Computed values

According to r²SCAN, a neutral Ni vacancy (V_{Ni}) in Cs2Pt2NiSe4 [Fmmm] (36 atoms per supercell, pure elements as reference) has a formation enthalpy of 1.57 eV. According to HSE06, a neutral Al-on-Ag antisite defect (Al_{Ag}) in IrAgCu2Al4 [P3m1] (32 atoms per supercell, pure elements as reference) (remark: doubtful: it includes the strain energy of another functional's geometry) has a formation enthalpy of -0.16 eV. According to r2SCAN+D3(BJ)-ATM, a neutral Zr interstitial in Zr2Ir3PtSi4 [P-4m2] (30-atom cell, from the pure elements) has a formation enthalpy of 4.62 eV. At the mBEEF level, a neutral Zr interstitial in ZrSnS3Se [Pmn21] (24-atom cell, from the pure elements) (remark: doubtful: it includes the strain energy of another functional's geometry) shows a formation enthalpy of -3.22 eV. According to PBEsol, a neutral Hg vacancy (V_{Hg}) (site 6 of 6) in CdHg6Te7 [Cm] (42 atoms per supercell, pure elements as reference) has a formation enthalpy of 1.45 eV. According to r2SCAN+D3(BJ), a neutral S vacancy (V_{S}) in NaAg3S2 [Fd-3m] (24 atoms per supercell, pure elements as reference) (remark: doubtful: it includes the strain energy of another functional's geometry) has a formation enthalpy of 2.32 eV. At the SevenNet-0 (machine-learned potential) level, a neutral Fe-on-Sn antisite defect (Fe_{Sn}) in ZrRuFeSn [F-43m] (32 atoms per supercell, pure elements as reference) shows a formation enthalpy of 0.91 eV. According to MACE-MPA-0 (machine-learned potential), a neutral Pt-on-P antisite defect (Pt_{P}) in Sc6PtP2Se3 [P-1] (36 atoms per supercell, pure elements as reference) has a formation enthalpy of 1.39 eV. At the SevenNet-l3i5 (machine-learned potential) level, a neutral Ge-on-Sb antisite defect (Ge_{Sb}) in GeSb2Te4 [R-3m] (28 atoms per supercell, pure elements as reference) shows a formation enthalpy of 0.08 eV. At the PET-OMat-S (machine-learned potential) level, a neutral Sc-on-In antisite in Sc3Ru2In3 [P31m] (24-atom cell, from the pure elements) shows a formation enthalpy of -0.09 eV. At the PBEsol level, a neutral Si vacancy (site 1 of 2) in Ge7Si [Pm] (32-atom cell, Si-rich) (remark: doubtful) shows a formation enthalpy of 2.04 eV. According to r2SCAN+D3(BJ), a neutral Se vacancy (V_{Se}) (site 1 of 5) in ordered Hf0.2Zr0.8Se2 [C2/m] (30 atoms per supercell, pure elements as reference) has a formation enthalpy of 3.70 eV. At the r2SCAN-L level, a neutral S vacancy (V_{S}) (site 1 of 3) in HfPt2S3Se3 [P3m1] (36 atoms per supercell, pure elements as reference) (remark: doubtful: it includes the strain energy of another functional's geometry) shows a formation enthalpy of 1.97 eV. According to optPBE-vdW, a neutral Mg-on-Sr antisite (next to 7 Zn) in Sr4MgZn3 [Pmm2] (32-atom cell, from the pure elements) (remark: doubtful: it includes the strain energy of another functional's geometry) has a formation enthalpy of 0.58 eV. According to HSE06, a neutral N vacancy (V_{N}) (next to 3 Hf and 3 Y) in Y2HfN3 [P-3m1] (24 atoms per supercell, pure elements as reference) (remark: doubtful: it includes the strain energy of another functional's geometry) has a formation enthalpy of 4.19 eV. At the LDA level, a neutral Mg vacancy (V_{Mg}) in CaMgRh2Ge2 [C2/m] (24 atoms per supercell, pure elements as reference) (remark: doubtful: it includes the strain energy of another functional's geometry) shows a formation enthalpy of 2.02 eV. At the r²SCAN level, a neutral C-on-Si antisite (site 1 of 2) in TiMoSiC3 [P3m1] (48-atom cell, from the pure elements) shows a formation enthalpy of 5.12 eV. According to rev-vdW-DF2, a neutral Nb self-interstitial (Nb_{i}) in NbTe5 [Cmcm] (36-atom cell, Nb-rich growth conditions) (remark: doubtful: it includes the strain energy of another functional's geometry) has a formation enthalpy of 0.42 eV. According to HSE06, a neutral S vacancy (V_{S}) (site 3 of 3) in ordered MoS1.5Te0.5 [Pmc21] (24 atoms per supercell, pure elements as reference) (remark: doubtful: it includes the strain energy of another functional's geometry) has a formation enthalpy of 3.12 eV. According to PBEsol, a neutral Al vacancy (site 3 of 3) in InGa2Al3P6 [P3m1] (48-atom cell, from the pure elements) has a formation enthalpy of 4.53 eV. At the PET-OMAD-S (machine-learned potential) level, a neutral Sr vacancy (V_{Sr}) in SrAgGe3 [I4mm] (25 atoms per supercell, pure elements as reference) shows a formation enthalpy of 3.03 eV. According to PET-OMat-S (machine-learned potential), a neutral Au vacancy (V_{Au}) (9-fold site) in Ca3Au4Ge2 [C2/m] (36 atoms per supercell, pure elements as reference) has a formation enthalpy of 1.30 eV. At the SevenNet-0 (machine-learned potential) level, a neutral Cu self-interstitial (Cu_{i}) in CaScCuS2Te [Cmcm] (36 atoms per supercell, pure elements as reference) shows a formation enthalpy of 0.52 eV. At the r²SCAN level, a neutral S vacancy (V_{S}) (6-fold site) in NaCdSbS3 [C2/c] (24 atoms per supercell, pure elements as reference) shows a formation enthalpy of 2.33 eV.